ordered AlSb0.5As0.5 (#115), Sb_Al / DD-RSH-CAM / (2+/+) charge transition level above the VBM: 0.62 eV / (2+/+) charge transition level below the CBM: 0.82 eV / (+/0) charge transition level above the VBM: 1.00 eV / (+/0) charge transition level below the CBM: 0.43 eV
TaV2Al (#123) / r²SCAN with spin–orbit coupling / MAE per unit volume: 0.088 MJ/m³ / magnetocrystalline anisotropy energy: 0.017 meV per magnetic atom
AlAs/InAlP (56.25% In) heterostructure, strained to AlP0.6875Sb0.3125 (001) / HSE06 with spin–orbit coupling / ΔE_c (second layer relative to the first layer): 0.116 eV
BaPtAl4 (#51) / r2SCAN / Pt-site V_zz: -13.0 ×10²¹ V/m² / asymmetry parameter η of the Pt EFG tensor: 0.76
SrSO4 (P21/c), at 300 K / r2SCAN / Λ_median of heat-carrying phonons: 8.9 nm
LaAuSb (#194) / r²SCAN+rVV10 / Au-site V_zz: -6.56 ×10²¹ V/m² / asymmetry parameter η of the Au EFG tensor: 0.00 / Au quadrupolar coupling magnitude: 86.8 MHz / highest nuclear quadrupole resonance frequency of gold: 43.4 MHz
V3PtC (#166) / r2SCAN / real part of the dielectric constant at a wavelength of 633 nm: 4.0 / absorptive part ε_2 of the complex permittivity for 633 nm light: 24
Cu2MnBr8 (#2) / r²SCAN+U+rVV10 / hole DOS effective mass: 7.0 m_e / 300 K effective density of valence-band states N_V: 4.6e+20 cm^-3 / energy separation to the next valence band of the same spin: 0.01 eV
Ba3Ni (#65) / r²SCAN+rVV10 / magnetic moment: 0.0 μB/atom
Mg2PtCu (P4/mmm) / r2SCAN / Pt-site V_zz: -10.6 ×10²¹ V/m² / asymmetry parameter η of the Pt EFG tensor: 0.00
PtCu2Au (P4/mmm) / r2SCAN / Pt-site V_zz: 6.66 ×10²¹ V/m² / asymmetry parameter η of the Pt EFG tensor: 0.00
K2Zn2Si8O19 (#5) / r2SCAN / one-dimensional rms displacement of K atoms at 0 K: 0.063 Å / one-dimensional rms displacement of Zn atoms at 0 K: 0.043 Å / one-dimensional rms displacement of Si atoms at 0 K: 0.043 Å / one-dimensional rms displacement of O atoms at 0 K: 0.063 Å
Zn4MnS5 (#156) / r2SCAN / F_vib including zero-point energy at 298 K: -6 meV/atom
SrTiO3 (R-3c) / GW (G0W0@r²SCAN) / calculated smallest direct band-gap energy E_g,dir: 3.52 eV / calculated band gap with SOC: 3.50 eV / calculated smallest same-k valence-to-conduction gap with SOC: 3.50 eV [experiment: SrTiO3 (cubic perovskite): smallest direct gap = 3.75 eV (Γ-Γ); SrTiO3 (perovskite): band gap = 3.2 eV (indirect, approximate)]
Cmcm NiB(010)/I4_1md NbP(001) interface / r²SCAN+rVV10 (remark: the work of separation and contact potential missed their lab checks) / work of separation: 2.25 J/m2 / work function difference (film minus the substrate): 0.53 eV
Cu2SiSe3 (#9) / r2SCAN / effective mass of the hole polaron: 0.53 m_e
lanthanum carbonate fluoride (#189), Ca_La, growth conditions giving the lowest defect formation energy / r²SCAN with HSE06 band edges (remark: further charges may be stable; The perfect crystal gains by a distortion that a defect or a carrier set off in another calculation, so it is probably unstable at 0 K, and these numbers are for the undistorted form) / formation energy at the VBM for charge state 0: 1.06 eV
BiAsSe3 (#11), holes / HSE06 with spin–orbit coupling / (PF/τ)_max (600 K, abs(S) ≥ 100 μV/K): 23 ×10¹⁰ W/(m K² s)
amorphous Sb16Se84 / HSE06 (remark: a learned potential made the glass; the network and its density may be an artifact of the potential) / calculated band gap excluding tail states: 2.149 eV
SrBiSe2F (#129) / r²SCAN shifted to the HSE06 gap with spin–orbit coupling / direct absorption onset at α = 10 μm⁻¹: 1.22 eV
Li3Sr2IrO6 (#2) / r²SCAN shifted to the HSE06 gap / index of refraction at 589 nm: 1.45
Mg2HgZn2Se5 (#119) / HSE06 with spin–orbit coupling / Seebeck coefficient at zero doping and 900 K with 1/τ(E) ∝ DOS(E): -1009 uV/K
RbMnP (#129) / r2SCAN / Néel temperature: 369 K / maximum spin wave speed c_max: 34 km/s
AcSbS (#129) / r²SCAN+rVV10 / VLT (10 nm film): 59 %